First-principles data

Cleavage on the (10-11) plane of MoSi2 (P6222) (C40 structure, a cut that shares one atomic plane's atoms between the two sides, with Si outermost on both sides) was studied in DFT-r2SCAN (remark: r2SCAN probably overstates the clean faces' magnetism; treated as a metal, though r2SCAN gives it a small gap; this cut was chosen for its relaxed work, and a flat one may break fewer bonds), where its energy per unit area to pull the two half-crystals rigidly apart by 1.05 Å equals 3.012 J m⁻², its energy per unit area to pull the two half-crystals rigidly apart by 1.4 Å equals 3.697 J m⁻², its energy per unit area to pull the two half-crystals rigidly apart by 1.9 Å equals 4.187 J m⁻², its energy per unit area to pull the two half-crystals rigidly apart by 2.6 Å equals 4.500 J m⁻², its energy per unit area to pull the two half-crystals rigidly apart by 3.6 Å equals 4.691 J m⁻² and its decohesion energy for complete rigid separation equals 4.774 J m⁻². Decohesion at a (0001) layer of tungsten atoms substituting for ruthenium in ruthenium metal (#194) (Γ_W = 3.95 nm⁻² (1 per 4 primitive 2D cells), cell charge q = 0, cleaved between atomic planes spaced by 2.13 Å) was studied in DFT-r2SCAN, where its energy per unit area to pull the two half-crystals rigidly apart by 0.25 Å equals 0.485 J m⁻², its energy per unit area to pull the two half-crystals rigidly apart by 0.45 Å equals 1.232 J m⁻², its energy per unit area to pull the two half-crystals rigidly apart by 0.54 Å equals 1.594 J m⁻², its energy per unit area to pull the two half-crystals rigidly apart by 0.65 Å equals 2.037 J m⁻², its energy per unit area to pull the two half-crystals rigidly apart by 0.9 Å equals 2.981 J m⁻² and its energy per unit area to pull the two half-crystals rigidly apart by 1.4 Å equals 4.415 J m⁻². Within DFT-r2SCAN, cleavage along the (100) plane of vanadium trialuminide (#139) (D0₂₂, cut across a 1.87 Å interlayer gap, an V-Al layer exposed on each side) (remark: r2SCAN probably overstates the clean faces' magnetism) is found to have an energy per unit area to pull the two half-crystals rigidly apart by 1.05 Å of 2.308 J m⁻², an energy per unit area to pull the two half-crystals rigidly apart by 1.4 Å of 2.995 J m⁻², an energy per unit area to pull the two half-crystals rigidly apart by 1.9 Å of 3.580 J m⁻², an energy per unit area to pull the two half-crystals rigidly apart by 2.6 Å of 3.896 J m⁻², an energy per unit area to pull the two half-crystals rigidly apart by 3.6 Å of 4.052 J m⁻² and a decohesion energy for complete rigid separation of 4.116 J m⁻².